DFT results

BAs (space group F-43m), in compression along [111], other stresses relaxed / RPBE / true stress in compression at 22.8% strain 78.9 GPa / true stress in compression at 24% strain 78.5 GPa / true stress in compression at 26% strain 58.1 GPa
silicon carbide (space group F-43m, cubic), compressed along the [100] axis, cell otherwise free to relax / DFT (r2SCAN) / true stress in compression at 0.8% strain 2.76 GPa / true stress in compression at 2% strain 6.77 GPa / true stress in compression at 4% strain 13.0 GPa / true stress in compression at 6% strain 18.8 GPa / true stress in compression at 8% strain 23.9 GPa / true stress in compression at 10% strain 28.6 GPa
platinum dialuminide (space group Fm-3m, cubic), cubic fluorite, compressed along [111] with the remaining strain components free to relax / DFT-PBEsol / true stress in compression at 0.8% strain 1.06 GPa / true stress in compression at 2% strain 2.54 GPa / true stress in compression at 4% strain 5.24 GPa / true stress in compression at 6% strain 8.13 GPa